Calculated properties

Ba3In2N4 (C2/c), compare: mixture
functional: DFT-PBEsol
band gap in PBEsol: 1.19 eV

FeSi-type OsSi (P213), compare: mixture
functional: DFT-PBEsol
band gap in PBEsol: 0.50 eV
measured: band gap = 0.34 eV (direct)